DFT results

transition-state theory on optB88-vdW//r²SCAN+rVV10 (no better than guessing on published processes) gives the initial uptake of tetrakis(dimethylamido)hafnium after the inhibitor bis(dimethylamino)dimethylsilane (100 Pa; a layer with a one-molecule gap in each cell wherever it stays) on bare W(110) versus amorphous HfO2 with 6.7 OH per nm² (precursor at 10 Pa) (remark: r2SCAN+rVV10 missed its lab check on sticking probabilities; first steps on ideal surfaces, not a film's selectivity; one patch of a glass that a learned potential made; this approach missed its lab check on selectivity; uptake on HfO2 may be too high; uptake on W(110) may be too high) a lg of the substrate-to-substrate uptake rate ratio, W(110) divided by HfO₂, T = 150 °C of 0.0, a lg of the substrate-to-substrate uptake rate ratio, W(110) divided by HfO₂, T = 250 °C of 0.0 and a lg of the substrate-to-substrate uptake rate ratio, W(110) divided by HfO₂, T = 350 °C of 0.0.